{"formula": "Mg2PN3", "sg": "Cmc21, No. 36", "xc": "HSE06 hybrid DFT", "hole mass (harmonic mean over directions) [m_e]": 1.092}
{"formula": "ZrTl3Cd3", "sg": "R3m", "case": "2 + 2 superlattice", "xc": "r²SCAN-L", "density of states within about 0.4 eV of the Fermi level [states/eV per atom]": 0.430}
{"formula": "ordered Mg0.5Zn0.5S", "sg": "P3m1, No. 156", "case": "superlattice with 3/3 periodicity", "xc": "HSE06 hybrid DFT", "hole mass (harmonic mean over directions) [m_e]": 0.633, "shear modulus (Hill average) [GPa]": 25.83, "Young's modulus (Hill average) [GPa]": 68.58, "Poisson's ratio (Hill average)": 0.327, "longitudinal speed of sound in a polycrystal [km/s]": 5.797, "transverse speed of sound in a polycrystal [km/s]": 2.937}
{"formula": "Ca2PtRhSi2", "sg": "P-4m2, No. 115", "case": "superlattice with 1/1 periodicity", "xc": "rVV10", "density of states within about 0.4 eV of the Fermi level [states/eV per atom]": 0.572}
{"formula": "Co2ZrSi2", "sg": "I4/mmm, No. 139", "xc": "DFT-LDA", "density of states within about 0.4 eV of the Fermi level [states/eV per atom]": 0.598}
{"formula": "ordered ScAs0.5Sb0.5", "sg": "R-3m, No. 166", "xc": "r2SCAN meta-GGA", "volume [Å³ per atom]": 22.9}
{"formula": "TiNiGe", "sg": "Pnma, No. 62", "xc": "r2SCAN meta-GGA", "formation energy [eV per atom]": -0.71}
{"formula": "ordered Mg0.5Zn0.5O", "sg": "P3m1, No. 156", "case": "superlattice with 1/1 periodicity", "xc": "DFT (PBEsol)", "shear modulus (Hill average) [GPa]": 42.84, "Young's modulus (Hill average) [GPa]": 115.9, "Poisson's ratio (Hill average)": 0.352, "longitudinal speed of sound in a polycrystal [km/s]": 6.634, "transverse speed of sound in a polycrystal [km/s]": 3.167, "elastic Debye temperature [K]": 465.5}
{"formula": "MnCo2Al4", "sg": "P4/mmm", "xc": "DFT (PBEsol)", "remark": "not the ground state", "formation energy [eV per atom]": -0.42}
{"formula": "SrCaAg2P2", "sg": "P-3m1", "xc": "HSE06 hybrid DFT", "calculated band gap [eV]": 0.90}
{"formula": "NiPtGe4", "sg": "P21212, No. 18", "case": "superlattice with 2/2 periodicity", "xc": "SevenNet-0 (machine-learned potential)", "remark": "doubtful: it relaxed to a cell whose proportions differ from the given one's by over 8%", "formation energy [eV per atom]": -0.28}
{"formula": "BSiGeAs", "sg": "P-4, No. 81", "case": "superlattice with 2/2 periodicity", "xc": "PET-MAD-S 1.6 (machine-learned potential)", "bulk modulus [GPa]": 99}
{"formula": "WPt2Co", "sg": "Cmcm, No. 63", "xc": "SOGGA11", "net magnetic moment [μB per atom]": 0.09}
{"formula": "Cs4Cd4P2BiSb", "sg": "P4mm, No. 99", "case": "superlattice with 2/2 periodicity", "xc": "revTPSS", "remark": "doubtful: it includes the strain energy of another functional's geometry", "formation energy [eV per atom]": -0.31}
{"formula": "ordered Hf0.5Zr0.5Te0.5Se0.5", "sg": "Pm, No. 6", "case": "superlattice with 2/2 periodicity", "xc": "HSE06 hybrid DFT", "formation energy [eV per atom]": -1.08}
{"formula": "ordered K0.5Na0.5CuTe0.5Se0.5", "sg": "P3m1, No. 156", "case": "superlattice with 1/1 periodicity", "xc": "HSE06 hybrid DFT", "hole mass (harmonic mean over directions) [m_e]": 0.256}